Crystal  Space group  System  Functional  Remark  Result
CH2CHCCH adsorbed on Ir(100)  -  -  detailed balance with unit sticking on RPBE//rev-vdW-DF2  the same calculation in rev-vdW-DF2 missed its lab check on binding energies  log10(k_des/s⁻¹) at 200 °C -14.1; log10(k_des/s⁻¹) at 300 °C -8.2; log10(k_des/s⁻¹) at 400 °C -4.1
pre-reaction complex of the gas-phase abstraction Al(N(CH₃)₂)3 + F → Al(CH₃NCH₂)(N(CH₃)₂)2 + HF  -  multiplicity = 2  PW6B95-D3(BJ)//ωB97X-D3(BJ)  not checked against measurements  ΔH(298 K) relative to separated reactants -433.5 kJ/mol
WO₃ (amorphous)  -  reaction W-O + HF → W-F + H-O of one molecule with one W-O bond, at a typical 1.69 Å W–O bond, attacked W bonded to 6 O, leaving O bonded to 1 W  r2SCAN+rVV10  this method missed its lab check on reaction energies; a learned potential made the glass; its cells are open ones, with large voids; the search is unsure in glasses with a metal; the attacked bond doesn't fully break  Gibbs energy of reaction ΔrG (25 °C, all partial pressures 1 bar) 0.31 eV; Gibbs energy of reaction ΔrG (400 °C, all partial pressures 1 bar) 0.89 eV; Gibbs energy of reaction ΔrG (900 °C, all partial pressures 1 bar) 1.65 eV
reaction MoCp(CO)2(NO)* → MoCp(CO)(NO)* + CO* on Mo(110) precovered with 9.1 NH per nm²  -  supercell area of 1.75 nm²  r2SCAN+rVV10//rev-vdW-DF2  the same calculation in rev-vdW-DF2 missed its lab check on clean surfaces' barriers; the layer has a lower arrangement that the search missed; the barrier may be too high, as the path starts above the reactants' lowest state  ETS − EIS, with the adsorbed reactant as initial state 1.44 eV; transition-state energy referenced to the vapour-phase reactant -4.49 eV; coverage-induced shift of the transition-state energy from its clean-surface value, both relative to the gas phase 1.75 eV
aqueous B-O bond cleavage of [B(OH)₃-OSiH₃]⁻ (borosilicate glass cluster model) by HF  -  explicit solvation by 3 extra waters, 1 molar etchant, dissociative channel  r2SCAN-D4/SMD//B3LYP-D4  this method missed its lab check; the change with temperature is unreliable  log10 of the Eyring rate constant per bond (s⁻¹) at 80 °C and 1 M etchant 7.4
Bi substituting for Ru in amorphous Ru₅₀Ta₅₀  -  averaged over sites  r²SCAN  not checked against measurements; a learned potential made the glass; only 2 sites gave a value  energy of substitution with Bi and Ru chemical potentials taken from the bulk elements 2.10 eV
reaction AlH3(N(CH3)3)* → AlH3* + N(CH3)3* on Al/Ir-terminated IrAl(110) precovered with 15.6 Ir per nm²  -  supercell area of 1.02 nm²  rev-vdW-DF2  this method missed its lab check on clean surfaces' barriers; a bond is so stretched that an adsorbate may be little more than its pieces; an adsorbed state may be short-lived; it may split as it lands; no saddle, and the path may rise further  top of the proposed energy profile, referenced to the adsorbed reactant 1.86 eV
amorphous indium-zinc oxide (1:3 In:Zn)  -  O atom (bonded to 2 In and 2 Zn at 1.98 to 2.12 Å), defect-free, melt-quenched sample 5  r²SCAN  such values missed their lab check; a learned potential made the glass  ¹⁷O NMR quadrupolar coupling parameter C_Q -2.17 MHz; quadrupolar asymmetry parameter ηQ 0.32
cubic Y₂O₃  -  Ge–Ca defect pair (GeY–CaY), lowest-energy structure taken separately for each charge  HSE  the supercell may bias an open shell's anisotropy; not checked against measurements  minimum dE_f/dε over defect orientations for biaxial tensile strain in the (001) plane, q = +2, EF at the VBM -11 meV/%; max. slope of formation energy vs. (001) biaxial tensile strain across orientational variants of the defect, q = +2, EF = VBM 63 meV/%; strain derivative of the defect formation energy for uniaxial stress along [110] (tensile strain positive), charge state +2, EF at the VBM, minimum over defect orientations -5 meV/%; maximum strain derivative of the defect formation energy over orientations, uniaxial tension along [110], charge state +2, Fermi level at the VBM 30 meV/%
Al₇BN₈  Cm, #8  Ce dopant on a B site (CeB), ordered phase of the alloy  HSE  not checked against measurements  highest stable charge state 1 e
AlN(0001) slab with a mixed top termination of 75% Al–NH₂ and 25% Al–NH₃  -  F atom (in HF; bonded to H; accepting 2 H bonds from N, donating an H bond to N) of reacted ClF3 (split into ClF2 (with no bond to the surface) and F (on H)), adsorbed at a surface density of 1.00 × 10¹⁴ per cm²  HSE06 ΔSCF on r2SCAN+rVV10 geometries  its lab check passed, but had no case like this; the slab has an unscreened polarization field; the slab's own field lowers the top's lines by roughly 0.55 eV against the substrate's; other products may be lower  F 1s BE (vs. E_vac of the adsorbate-free surface, one-point calibration to experiment) 687.34 eV
an Al vacancy near the interface of Al2O3 on Al0.25Ga0.75N(0001)  -  6.0 Å into the Al0.25Ga0.75N from interface 1, the Ga face, (0001), of Al0.25Ga0.75N against Al2O3, at a site bonded to 4 N  HSE  one site in one model; the defect moves or rebonds away from this site; this method missed its lab check  Fermi level above the amorphous Al₂O₃ VBM at which charge states +3 and 0 have equal formation energy 1.30 eV; trap level (+3/0) below EC of a-Al₂O₃ 4.14 eV
amorphous In-Ga oxide (In:Ga = 3:1)  -  Ga atom (bonded to 5 O; 3.13 Å from the defect) at an O vacancy holding one H (charge -1; as H on metal; the missing O was bonded to 3 In and 1 Ga; nearest metals In at 1.9 Å, In at 2.0 Å, Ga at 2.1 Å, In at 2.7 Å and Ga at 3.7 Å)  LAK on r2SCAN geometries  such values missed their lab check; a learned potential made the glass; it may ionize in a larger cell; metals trap two of the electrons, and in HSE06 such forms are almost never as stable as charge +1; the sign means little, as η is near 1  ⁷¹Ga QCC (C_Q) 9.3 MHz
diamond cubic Si  -  Co–In defect pair (Coᵢ–In_Si), charge 0, spin 1, about C3v symmetry, nucleus: Si with 4 Si at 2.33 to 2.39 Å and 1 Co at 2.46 Å, 2.46 Å from the atom with the most spin, mean of 3 alike  DD-PBE0 on HSE06 geometries  -  net spin within the atom's Voronoi cell 0.022 electrons
a Ge vacancy near the interface of GeO2 on Ge(001)  -  2.1 Å into the Ge from interface 1, at a site bonded to 4 Ge  r²SCAN  one site in one model; the defect moves or rebonds away from this site; includes a wider rearrangement of the stack; its rebonding leaves an atom further out short of a bond; not converged with the cell's size; the same calculation in HSE06 missed its lab check  disproportionation energy U_eff for 2 D^q → D^(q+1) + D^(q−1), q = -3 -0.97 eV
aqueous Ge-O scission with HF as the etching species (Ge(OH)₃-OSiH₃ cluster for SiGe oxide)  -  with 2 extra explicit water molecules and 1 M etchant, via an associative route  PBE0-D3(BJ)/SMD//B3LYP-D4  this method missed its lab check  Gibbs energy of activation at 25 °C taken as the largest increase from the reactants or any preceding minimum 36.6 kJ/mol; log10 of the Eyring rate constant per bond (s⁻¹) at 25 °C and 1 M etchant 6.4
Pca2_1 Hf₀.₅Zr₀.₅O₂ (100) slab in vacuum (6 cation layers)  -  c-axis polar, Hf and Zr planes alternating, (1×2) cell, no adsorbates, 2 Lu substituted for Hf and 1 O vacancy in each 51 Å² cell, dopants in the first cation layer at the face of lower vacuum level before doping  LDA on r2SCAN+rVV10 geometries  the same calculation in r2SCAN+rVV10 missed its lab check; the doped film is only metastable; includes a rearrangement of a face with the dopants in the middle  segregation energy of lutetium relative to the middle of the film, negative if favourable -0.383 eV per Lu
α-Ga₂O₃  -  Rh dopant on a Ga site (RhGa)  G0W0 from r2SCAN + r2SCAN relaxation energies  less sure for a partly filled d or f shell; the host's gap may be too narrow; not converged with the cell's size; not checked against measurements  transition level ε(+/0) measured from the VBM 2.05 eV
amorphous indium gallium zinc oxide with an atomic ratio of In:Ga:Zn = 3:2:1  -  O atom (bonded to 2 In and 2 Ga at 1.93 to 2.47 Å), defect-free, melt-quenched sample 7  HSE06 on r2SCAN geometries  such values missed their lab check; a learned potential made the glass  ¹⁷O NMR quadrupolar coupling parameter C_Q -2.61 MHz
near-interface oxygen vacancy in a-SiO₂/a-InGaZnO₄, structural model 2  -  d_int = 5.7 Å (in a-SiO₂, from interface #2)  HSE  one site in one model; shallow levels aren't counted; includes a wider rearrangement of the stack  stable charge state q for any EF in the a-InGaZnO₄ gap 2 e
amorphous HfO2 on amorphous In2O3  -  Hf atom (bonded to 6 O at 1.94 to 2.45 Å and 1 S at 2.74 Å; bonded to the added S; 3.4 Å into the amorphous HfO2 from the interface) at an O vacancy with added S (charge +2; 2.6 Å into the amorphous HfO2 from the interface) in a stack  HSE  one small model of the interface; includes a wider rearrangement of the stack  ground-state intrinsic atomic orbital charge q_IAO of Hf 1.43 e
P21/c monoclinic phase of Hf₀.₅Zr₀.₅O₂ with Ba dopants at 3.12% of cation sites and charge-neutralizing O vacancies at 1.56% of sites  -  epitaxially strained to the (111) plane of the polar phase at +2% biaxial strain, in its own lowest-energy orientation, single Zr₁₆Hf₁₅BaO₆₃ SQS  r²SCAN  not checked against measurements  energy referenced to the polar Pca21 film -11.7 meV per formula unit
amorphous indium gallium zinc oxide with an atomic ratio of In:Ga:Zn = 2:3:1  -  Ga atom (bonded to 4 O; 2.30 Å from the defect) at interstitial H (charge -1; as a hydroxyl; nearest metals Ga at 2.3 Å, In at 2.8 Å, In at 2.8 Å, In at 2.9 Å and Ga at 2.9 Å)  LAK on r2SCAN geometries  such values missed their lab check; a learned potential made the glass; metals trap two of the electrons, and in HSE06 such forms are almost never as stable as charge +1; includes a lasting rearrangement of the glass  ⁷¹Ga QCC (C_Q) -14.9 MHz
gas-phase abstraction Rh(EtCp)(cod) + H → Rh(cyclo[C(CHCH3)CHCHCHCH])(cod) + H2  -  cod: 1,5-cyclooctadiene  r2SCAN-D4//ωB97X-D3(BJ)  the same calculation in ωB97M-V missed its lab check on activation energies  enthalpy of activation at 298 K (doublet pathway, from separated reactants) -17.5 kJ/mol